DFT results

At the RPBE level, Au diffusion along the Σ11 (113)[1-10] symmetric tilt grain boundary in fcc Ir (remark: the same calculation in r2SCAN missed its lab check) shows an energy of substitutional Au above the most favourable Au configuration there of 0.00 eV and a relative energy of the substitutional Au–vacancy pair on Ir sites, referenced to the most stable Au state there of 0.95 eV.
According to rev-vdW-DF2 with HSE06 band edges, interstitial B in ceria (CeO2) (Fm-3m) (with the pure elements as reservoirs) (remark: a lower state may be missing; not checked against measurements) has a defect formation energy at mid-gap of -1.48 eV and a favoured charge state with the Fermi energy at the middle of the band gap of 3 e.
At the ωB97M-V/SMD//B3LYP-D4 level, HF attack on a TiF3-OTi(OH)3 cluster representing TiO2 with Ti–O bond rupture in aqueous medium (3 further explicit waters, etchant at 1 mol/L, a path on which the metal first binds the new group) (remark: this method missed its lab check; includes the metal's uptake of water; the metal may hold too few waters; forms with a further bridge, which can be much lower, were left out) shows a Gibbs free energy of the reactant complex relative to the separated reactants at 25 °C of -37.3 kJ mol⁻¹, a free energy of TS1 (Ti–F formation with H transfer) relative to the isolated reactants at 25 °C of -6.9 kJ mol⁻¹, a G(first intermediate) − G(separated reactants) at 25 °C (intermediate with the bond intact and a new non-water group on the metal) of -78.0 kJ mol⁻¹, a G_rel of the 2nd TS (H transfer, 25 °C, reference: reactants at infinite separation) of -30.4 kJ mol⁻¹, a ΔG of the second intermediate vs. separated reactants (bond intact, new ligand other than H2O on the metal, 25 °C) of -56.3 kJ mol⁻¹ and a free energy of the third transition state (Ti-O bond breaking) with respect to the isolated reactants at 25 °C of -23.4 kJ mol⁻¹.
According to r2SCAN+rVV10, a (111) superlattice of rock-salt SrO and BaO (3 and 1 cation planes in turn, stress-free, space group R-3m, pseudocubic axes a ≤ b ≤ c) (remark: this method missed its lab check) has an a-axis soft-mode frequency of 190 cm⁻¹, a soft-mode wavenumber along b of 190 cm⁻¹, a soft TO mode frequency for E ∥ c of 190 cm⁻¹, a fractional soft-mode contribution to ε_ion along a of 0.58, a relative contribution of the soft mode to the lattice dielectric constant along b of 0.58 and a Δε_soft/ε_ion along c of 0.58.
At the r2SCAN ΔSCF on r2SCAN+rVV10 geometries level, an Al atom (in C2H6Al; bonded to 2 C, and to 3 Mo of the surface) of the adsorbed product of the step AlHMe2 → AlMe2* + H* on bare Mo(110) (coverage 0.89 per nm²) (remark: not checked against measurements; the product may have lower forms) shows a core-level Al 2p3/2 binding-energy shift (relative to Al bonded to H and 2 C in gaseous AlHMe2, after adding the adsorbate-free surface's work function) of -2.93 eV, an initial-state part of the Al 2p3/2 shift (relative to Al bonded to H and 2 C in gaseous AlHMe2, after adding the adsorbate-free surface's work function) of 0.62 eV and a final-state (screening) part of the Al 2p3/2 shift (relative to Al bonded to H and 2 C in gaseous AlHMe2, after adding the adsorbate-free surface's work function) of -3.55 eV.
At the HISS level, Mg on Ga's site with added H near the interface of Si3N4 on the polar faces of GaN (3.2 Å into the GaN from interface 1, the Ga face, (0001), of GaN against Si3N4) (remark: one site in one model; its depth differs with its charge; not checked against measurements) shows an energy released on binding a free H atom when EF lies at the top of the GaN valence band of 5.77 eV, a binding energy with respect to free atomic hydrogen for a mid-gap Fermi level in GaN (positive means favourable) of 3.74 eV and an E_bind(H) (isolated-atom reference, exothermic positive, EF = E_CBM of GaN) of 1.72 eV.
At the DFT-HSE06 level, an As dangling bond (backed by two Ga) with added SH near the interface of Al2O3 on As-terminated GaAs(001) (0.7 Å into the GaAs from interface 1, the upper As-terminated (001) face of GaAs against Al2O3) (remark: one site in one model; one charge is only metastable; a lower structure may be missing; the passivant also bonds to other atoms; the passivant doesn't stay bonded at the defect; the defect moves or rebonds away from this site; this method missed its lab check) shows a thermodynamic charge transition level ε(+2/0) referenced to the GaAs valence band maximum of -0.35 eV.
At the r2SCAN on HSE06 geometries level, Li on Mg's site next to Ti on Mg's site in MgO (Fm-3m) (charge 0, spin 1/2, about Cs symmetry, nucleus: O with 1 Ti at 1.97 Å, 4 Mg at 2.08 to 2.18 Å and 1 Li at 2.24 Å, 1.97 Å from the atom with the most spin) shows a ¹⁷O nuclear quadrupole coupling e²Qq/h of 0.57 MHz and an atomic spin population (Voronoi partitioning) of -0.011 electrons.
According to PBEsol on r2SCAN geometries, an osmium-on-rhodium substitution (Os_Rh) in rhodium monosilicide (Pnma) (remark: not checked against measurements) has an Os impurity formation energy, referenced to bulk Os and bulk Rh of 1.06 eV.
At the DFT-PBEsol level, the band of the Si-O stretch of OH bonded to Si (mixed with the symmetric N-C stretch of CH3 bonded to N; the higher in wavenumber of 2 such; one mode per cell) at the reacting site before the step O-Mo(NMe2)3* → O-MoH(NMe2)2* + MeN=CH2 (earlier: Mo(NMe2)4 binds at O-H and loses NMe2 as HNMe2) on α-cristobalite SiO2(101) surface with 4.9 single silanol groups per nm² (1.6 nm² cell) shows a mean bond length ⟨r⟩ of the stretching bonds of 1.623 Å.
At the RPBE level, interphase-boundary diffusion of Zn along coincidence-matched Mo(110)/β-Si3N4(0001) (matched at 15:2 surface cells, rotated by 19.5°, Si3N4 strained by 3.6% and 1.5%) (remark: the same calculation in r2SCAN missed its lab check; an idealized interface) shows an Arrhenius activation energy for diffusion along [-111], including any point-defect formation term of 3.48 eV, an Arrhenius activation energy for diffusion along [1-12], including any point-defect formation term of 3.48 eV, an activation energy difference relative to bulk diffusion, along the easiest direction of -0.44 eV and a segregation-corrected activation energy difference, Qgb + E_seg − Q_bulk (easiest direction) of -1.18 eV.
According to rev-vdW-DF2, AlCl2I* → AlClI* + Cl* on Al/Cu-terminated η2-CuAl(001) (axes b < c < a) (remark: this method puts whole depositions too far uphill) has an energy of reaction with all species adsorbed separately of 0.07 eV.
According to r2SCAN with half a core hole, an O atom (of a hydroxyl; neighbours Ga at 1.93 Å (which has 4 O), Ga at 1.98 Å (4 O); H at 0.975 Å; 0.98 Å from the defect) at interstitial H (charge +1; as a hydroxyl; nearest metals Ga at 2.4 Å, Ga at 2.5 Å, Zn at 2.8 Å, In at 3.4 Å and Zn at 3.5 Å) in amorphous mixed oxide of indium, gallium and zinc in the atomic proportions 1:3:6 (1 eV broadening, energy scale calibrated to ZnO's measured peak) (remark: such values missed their lab check; a learned potential made the glass) has a X-ray absorption onset E_onset at the O K edge (0.25 Mb criterion) of 534.56 eV, an O K-edge XAS centroid (528–548 eV) of 540.18 eV, an energy position of peak 1 of 3 in the O K-edge X-ray absorption near-edge structure of 537.5 eV, an energy of the 2nd of 3 peaks in the O K-edge XANES of 543.8 eV and an energy of the 3rd of 3 peaks in the O K-edge XAS spectrum of 546.9 eV.
According to r2SCAN+rVV10, an MFM capacitor at V = 0 (film: Pca21 HfO2 (001), both electrodes: Zr (0001)) (8 cation planes thick, hcp Zr strained to fit the film, abrupt single-domain model, polarization counted from cubic fluorite, planes counted from the interface that the polarization points away from) (remark: not checked against measurements; the electrode is strained by up to 7.1%; an electrode reconstructed) has an out-of-plane polar off-centering of cations relative to anions in cation plane 2 of 0.30 Å, an out-of-plane polar off-centering of cations relative to anions in cation plane 3 of 0.30 Å, an out-of-plane polar off-centering of cations relative to anions in cation plane 4 of 0.30 Å, an out-of-plane polar off-centering of cations relative to anions in cation plane 5 of 0.30 Å, an out-of-plane polar off-centering of cations relative to anions in cation plane 6 of 0.30 Å and an out-of-plane polar off-centering of cations relative to anions in cation plane 7 of 0.30 Å.
At the transition-state theory on HSE06-D3(BJ)//r2SCAN+rVV10 level, the reaction GeH4(g) + Cl* → GeH3* + HCl(g) (exchange with a surface group; the two bonds swap partners) at a surface Sn atom next to Ge on Cl-covered Ge(001)-2×1 (2.56 nm² cell) (remark: not checked against measurements) shows a log10 r (r in s⁻¹ per free site), from the gas phase at 1 Torr and 300 °C of -8.2, a log10 r (r in s⁻¹ per free site), from the gas phase at 1 Torr and 400 °C of -6.5, a log10 r (r in s⁻¹ per free site), from the gas phase at 1 Torr and 500 °C of -5.2, a log10 k_ads→TS (k in s⁻¹) at 300 °C of -0.1 and a log10 k_ads→TS (k in s⁻¹) at 400 °C of 1.8.
At the HSE06-D3//r2SCAN+rVV10 level, HNMe2 adsorbed on diamond(111), with one H on each top C atom (coverage 1.14 per nm², intact) (remark: not checked against measurements) shows a ΔE_ads (negative means binding) of -0.29 eV.
According to DFT-HSE06, a complex of the hydrogen interstitial and an aluminum-on-hafnium substitution (H_i–Al_Hf) in hafnium(IV) oxide (Pca21) (charge -1, spin 1/2, about C1 symmetry, nucleus: Al with 6 O at 1.87 to 2.04 Å, part of the defect, 3.9 Å from the atom with the most spin) (remark: this charge is never the stable one; the electron may be partly the host's own; the isotropic part lacks core polarization) has a principal ²⁷Al hyperfine coupling of smallest magnitude of 0.68 MHz, a principal ²⁷Al hyperfine coupling of second-largest magnitude of 1.09 MHz and a largest-magnitude principal component of A(²⁷Al) of 1.93 MHz.
According to rev-vdW-DF2 with HSE06 band edges, Ta on Bi's site in rhombohedral Bi2Se3 (R-3m) (with the pure elements as reservoirs) (remark: not checked against measurements) has a defect formation energy at mid-gap of -0.82 eV and a favoured charge state with the Fermi energy at the middle of the band gap of 2 e.
At the DFT-r2SCAN level, a complex of a zirconium-on-aluminum substitution and a titanium-on-aluminum substitution (Zr_Al–Ti_Al) in aluminium nitride (charge -2) (remark: such values missed their lab check, which had only other elements) shows an initial-state Al 2p core-level shift (CLS) in binding energy vs. pristine bulk, mean over 2 atoms 2.7 Å from the defect centre of -1.27 eV, an initial-state Al 2p core-level shift (CLS) in binding energy vs. pristine bulk, mean over 2 atoms 2.9 Å from the defect centre of -1.25 eV, an initial-state Al 2p core-level shift ΔEB with respect to the perfect crystal for the atom at 3.3 Å from the defect centre of -0.94 eV, an initial-state Al 2p core-level shift ΔEB with respect to the perfect crystal for the atom at 3.6 Å from the defect centre of -0.73 eV and an initial-state Al 2p core-level shift (CLS) in binding energy vs. pristine bulk, mean over 2 atoms 4.2 Å from the defect centre of -0.72 eV.
According to r2SCAN+rVV10, the reaction Ca* + 2 F* + 2 SiBr4(g) → Ca vacancy + CaBr2(g) + 2 SiFBr3(g) at a top Ca atom (originally bonded to 7 F) on (111) CaF2 surface (1.52 nm² cell) (remark: this method missed its lab check on which materials etch) has an overall reaction energy per atom removed of 4.79 eV.
According to LAK on r2SCAN geometries, GaP (F-43m) at a substitutional Si doping level of 7.7×10²⁰ cm⁻³ (Ga-site dopant fraction x = 3.12%) (periodic array of neutral dopants, at the undoped r2SCAN lattice, no spin-orbit coupling) (remark: not checked against measurements) has an undoped-host L-valley offset EL − Ec of 0.230 eV, a dopant-induced change in the L-valley offset from the conduction band edge of 0.040 eV, a conduction valley offset ΔEΓ from the band edge (undoped host) of 0.665 eV and a change with doping in the energy of the zone-centre valley relative to the conduction band edge of 0.076 eV.
At the HSE06 ΔSCF on r2SCAN+rVV10 geometries level, a C atom (in C5HCuF6O2; bonded to O and 2 C; one of 2 alike) of the adsorbed product of the step Si-H* + Cu(hfac)2 → Si-Cu(hfac)* + Hhfac on H/Si(100)-(2×1) (1 ML, one H per dimer atom) (coverage 0.85 per nm²) (remark: not checked against measurements; the product may have lower forms; less sure, as electrons probably drifted into a level that the hole pulls down) shows a C 1s BE shift from C with 4 bonded H neighbors in CH4 vapor of 1.12 eV.
According to rev-vdW-DF2, a single Rh dopant replacing a host atom 4.6 Å under the Ru(10-10) surface has a signed vertical distance of Rh above the clean slab's top atoms of -4.59 Å, a displacement Δr of Rh from its nominal lattice site of 0.00 Å, a shortest d(Rh–Ru) of 2.66 Å, a net Bader charge of Rh of -0.21 e and a maximum host-atom displacement of 0.01 Å.
According to DFT-r2SCAN, a complex of a silicon-on-germanium substitution and a silicon-on-germanium substitution (Si_Ge–Si_Ge) in α-quartz germanium(IV) oxide (P3121) (charge 0, C1 symmetry, local vibrational mode: the 2nd highest of 16) (remark: its lab check passed, but had no case like this) has a harmonic frequency shift Δω of the defect with a ³⁰Si–³⁰Si pair relative to ²⁸Si–²⁸Si of -4.2 cm⁻¹.